Co5Ir4 in I4/mmm, (100) surface, 7.7 Å thick / r²SCAN / mean distance to the closest neighbouring atom: 2.458 Å / distance between the top and bottom atomic planes of the slab: 6.361 Å / closest atom–atom distance: 2.316 Å
Ca2SrBa4 in R-3m / r2SCAN+SOC / density of states within about 0.4 eV of the Fermi energy: 1.340 states/eV per atom
AlB2-type zirconium diboride in P6/mmm, Sb at the Zr position (Sb_{Zr}), doped with 4.17% antimony / r²SCAN / density of states within about 0.4 eV of the Fermi energy: 0.119 states/eV per atom
B2 CuPd, Al at the Pd position (Al_{Pd}), substitution level 1/16 / GGA-PBEsol / cell parameter a: 2.959 Å / mean dopant-site bond length (CN = 8): 2.553 Å / change in average atomic volume: -0.303 %
Mo2Ga2C in P63/mmc, Fe substituting for Mo, 1 in 16 / r²SCAN / cell parameter a: 3.036 Å / lattice parameter c: 17.96 Å / mean dopant-site bond length (CN = 3): 2.047 Å / change in average atomic volume: -0.551 %
P2S7 in P-1, Cl substituting for S (site 3 of 7), 1 in 28 / r2SCANh / theoretical largest gap near E_F: 1.863 eV / theoretical HOMO-LUMO gap: 1.863 eV / M_tot per cell: 1 μB / largest atomic spin magnetic moment: 0.357 μB
Hg2BeTe3 in Cmc21 / GGA-PBEsol / directionally averaged hole effective mass (harmonic mean): 0.122 mₑ / G_Hill: 19.90 GPa / modulus of elasticity (Hill average): 52.34 GPa / polycrystalline Poisson's ratio ν (Hill average): 0.315 / longitudinal sound speed in the polycrystalline material: 3.147 km s⁻¹
Zr3Ge2 in P4/mbm, neutral Zr vacancy (6-fold site), 30-atom cell / HSE / density of states within about 0.4 eV of the Fermi energy: 0.568 states/eV per atom
Ga2In3PSb4 in Imm2 / r²SCAN / density of states within about 0.2 eV of the Fermi energy: 0.017 states/eV per atom
ordered Zr0.75Ti0.25As in P3m1, (11-20) surface, 5.6 Å thick / r²SCAN / mean distance to the closest neighbouring atom: 2.550 Å / distance between the top and bottom atomic planes of the slab: 4.207 Å / closest atom–atom distance: 2.430 Å
Sb3O4Cl in P2/c, neutral Cl vacancy (V_{Cl}), 32-atom supercell, elemental reference states / HSE / E_form: 3.2 eV
Ni2Ba3O6 in I4/mmm / GGA-PBEsol / bulk elastic modulus: 110 GPa
Sn2In3PtSr3 in P31m, neutral In vacancy (V_{In}), 27-atom supercell, elemental reference states / PET-OMat-S (machine-learned potential) / E_form: 1.2 eV
CoLaBN in P4/nmm, (100) surface, 5.5 Å thick / HSEsol+SOC (remark: doubtful: it includes the strain energy of another functional's geometry) / surface energy per unit area: 2.2 J/m²
ZnYCsTe3 in Cmcm / GGA-PBEsol / theoretical largest gap near E_F: 1.280 eV / theoretical HOMO-LUMO gap: 1.280 eV
CuLiNaF6 in P312, (11-20) surface, 10.1 Å thick / r2SCAN+D3(BJ)-ATM (remark: doubtful: it includes the strain energy of another functional's geometry) / surface energy per unit area: 0.6 J/m²
MgTl2SiTe4 in I-42m / r²SCAN / heat of formation: -0.5 eV/atom
tetragonal bismuth chloride oxide, 2D sheet, 1-layer slab / r2SCAN+D3(BJ) / cleaving energy: 0.4 J/m²
V2Al3 in P4/m, Cd substituting for Al (next to 6 Al and 6 V), 1 in 18 / r²SCAN / density of states within about 0.4 eV of the Fermi energy: 0.631 states/eV per atom
Cu2Au in I4/mmm, (110) surface, 10.8 Å thick / HSE / theoretical band-gap energy: 0.0 eV
CsClF6 in R-3m, Br at the Cl position (Br_{Cl}), substitution level 1/4 / HSE / theoretical largest gap near E_F: 4.375 eV / theoretical HOMO-LUMO gap: 4.375 eV
VMo5Ge2 in P-4m2 / HSE / density of states within about 0.4 eV of the Fermi energy: 0.428 states/eV per atom
Sn3O4 (tritin tetroxide) in P21/c, Tl at the Sn position (Tl_{Sn}) (3-fold site), substitution level 1/12 / r2SCAN+rVV10 / ΔE_sub: 2.0 eV
ZnRbI3 in C2/m, (001) surface, 5.8 Å thick / LDA (remark: doubtful: it includes the strain energy of another functional's geometry) / surface energy per unit area: 0.1 J/m²